Simulation summary

At the HSE06 level, BaMgH2O2At2 (Cm) shows a mean distance from the Mg site to its 3 nearest neighbours of 2.133 Å.